With r²SCAN+rVV10, we obtain for Ga3CsTe8Cl12 [P1] a theoretical Eg of 1.10 eV.

Calculations on Pt2Co3O7 [P-3c1] with r2SCAN yield a bulk modulus B0 of 216 GPa.

Calculations on CuFe2Ge [P4/mmm] with r2SCAN yield a ρ of 8.36 g/cm³, an E_compound − E_competing phases of 37 meV per atom, an E_coh per atom of 4.29 eV/atom and a DOS(EF) of 0.40 per eV per atom.

Calculations on ZrNiF7 [Cc] with r²SCAN+U+rVV10 yield an average volume per atom of 12.2 Å³ per atom.

With r²SCAN+U, we obtain for Ga2In2FeZnO7N [P3m1] a theoretical Eg of 1.16 eV.

Calculations on HgRbO [I4/mmm] with r2SCAN yield an enthalpy of formation of -0.91 eV/atom.

With r²SCAN+U, we obtain for LiMn2O4 [Imma] (element: Li) a binding energy of the most easily removed Li atom of 4.04 eV, a voltage to remove the most loosely bound lithium atom of 4.04 V, a V(pristine) − V(with one vacancy) for the most weakly bound Li atom of 3.2 Å³ and a change in total magnetization of the cell upon extraction of one lithium atom of -1 μB.

Calculations on ordered InTe0.5S2.5 [P1] with r²SCAN+rVV10 yield an average volume per atom of 27.6 Å³ per atom.